At the ωB97M-V/SMD//B3LYP-D4 with no outer waters level, aqueous [Ag(C3H4N2)(H2O)2]⁺ (T-shaped, singlet, ligand bound by 1 ring N, protonated at ring N; ligand, in any protonation state: imidazole) shows a q_IAO(Ag) of 0.71 e, an intrinsic atomic orbital charge on the imidazole ligand of 0.17 e, an average intrinsic atomic orbital (IAO) charge per coordinated water molecule of 0.06 e and a q_IAO(most positive H) of 0.436 e.
According to HSE06+D3(BJ)//r²SCAN+rVV10, a single Zn adatom on bare AlN(10-10) (unreacted with the surface) (remark: the same calculation in r2SCAN+rVV10 missed its lab check) has a binding energy relative to the free atom (positive = bound) of 1.04 eV.